With DFT-PBEsol, we obtain for Ga4AsPN2 (space group P-42m, #111) a shear modulus (Hill average) of 58.79 GPa, a Young's modulus (Hill average) of 150.0 GPa, an elastic constant C11 of 171.6 GPa, an elastic constant C12 of 80.41 GPa, an elastic constant C13 of 84.25 GPa and an elastic constant C33 of 160.8 GPa.

With DFT-PBEsol, we obtain for NbPF (space group Cmmm, #65) a density of 5.001 g/cm³, a mean distance to the nearest neighbour of 2.264 Å, a lattice constant a of 7.658 Å, a lattice constant b of 9.202 Å, a lattice constant c of 2.693 Å and a mean distance from the P site to its 3 nearest neighbours of 2.499 Å.

With PET-OMat-S (machine-learned potential), we obtain for Ti2Si3C5 (space group R3m) (remark: without LO-TO splitting) a top optical phonon of 811 cm-1.

With DFT-PBEsol, we obtain for PdPtGe2 (space group P4mm) (started as Pmm2) a volume of 15.6 Å³/atom.

Calculations on ZnBeS2 (space group I-42d, #122) with DFT-PBE yield an elastic Debye temperature of 478.9 K.

Calculations on B2AsSb (space group P-4m2, #115) (+1% isotropic strain within the (001) plane) with DFT-r2SCAN yield a calculated smallest direct gap of 0.977 eV.

Calculations on TiMo (space group C2/m) (+2.25% uniaxial strain along [001]) with optB88-vdW yield a density of states within about 0.2 eV of the Fermi level of 1.312 states/eV per atom.

With DFT-PBE, we obtain for ScIn3O6 (space group R3, #146) a mean electron mass of 0.26 m_e.

With PBE0@PBE, we obtain for HgZn5STe5 (space group Cm, #8) (constrained to the Cd5HgSTe5 lattice) a calculated band gap of 1.52 eV.

Calculations on Al3Zr4C6 (space group P6_3/mmc, #194) (-3% axial strain in the [0001] direction) with DFT-r2SCAN yield a density of states within about 0.4 eV of the Fermi level of 0.083 states/eV per atom, an energy relative to the unstrained cell of 12.98 meV/atom and a uniaxial stress, positive in tension of -11.23 GPa.

Calculations on ZnHgTe2 (space group P-4m2, #115) with DFT (LDA) yield a volume of 29.8 Å³/atom.

Calculations on WC-type TaN (under biaxial strain of +3% in the (0001) plane, other dimensions fixed) with SevenNet-0 (machine-learned potential) yield an energy relative to the unstrained cell of 41.31 meV/atom and a mean in-plane stress, positive in tension of 19.25 GPa.